First-principles data

compound	system	method	remark	Gibbs free energy of the first transition state (Si-O bond formation) relative to the separated reactants at 25 °C [kJ mol⁻¹]
reaction of H₃PO₄ with SiF₃–NHCH₃ (model compound for SiCN) that cleaves the Si–N linkage in aqueous solution	3 extra explicit H2O, [etchant] = 1 M, associative pathway	LC-ωPBE-D3(BJ)/SMD//B3LYP-D4	this method missed its lab check; no saddle was found, so a constrained structure stands in for it	35.3